1. GaN(10-10), bare before modification, with each of 1.0 N per nm² replaced by 3 Br, removal of one surface atom as GaBr3(g), 0.99 nm² surface cell: r2SCAN+rVV10 (remark: not checked against measurements; an upper bound) removal energy (at the easiest site found, with any ligands taken from the surface) 5.49 eV
2. amorphous-phase Ga2O3, O atom (of a hydroxyl; neighbours Ga at 1.90 Å (which has 5 O), Ga at 2.10 Å (6 O); H at 0.973 Å; 0.97 Å from the defect) at interstitial H (charge +1; as a hydroxyl; nearest metals Ga at 2.3 Å, Ga at 2.6 Å, Ga at 2.7 Å, Ga at 2.7 Å and Ga at 2.9 Å), broadening width 1 eV, energies corrected to reproduce the experimental peak in ZnO: r2SCAN with a full core hole (remark: such values missed their lab check; a learned potential made the glass) onset of the O K-edge absorption (where the cross-section reaches 0.25 Mb) 534.16 eV, centroid of the O K-edge absorption (over 528 to 548 eV) 539.36 eV, peak energy of the O K-edge absorption (1st of 2 peaks) 536.0 eV, peak energy of the O K-edge absorption (2nd of 2 peaks) 540.9 eV